HSE06+D3 run on TaW2ReS8 in Cmcm, No. 63 finished: volume per atom = 16.9 Å^3/atom
HSE06 run on CuAuInGaTe4 in I-4, No. 82 finished: volume per atom = 30.2 Å^3/atom
r2SCAN run on Mg2GaO2(BO3) in C2/c, No. 15 finished: volume per atom = 9.4 Å^3/atom
r2SCAN run on Li2CuH3 in Immm, No. 71 finished: volume per atom = 8.3 Å^3/atom